When the nitrogen-on-oxygen substitutional defect in amorphous indium-gallium-zinc oxide (In:Ga:Zn molar ratio of 2:3:1) (mean of the values at the individual sites) is calculated with DFT (r2SCAN) (remark: a learned potential made the glass; not checked against measurements, and a related check on crystals missed; a single hole may be bound too weakly), the effective electron–electron correlation energy U is -0.08 eV.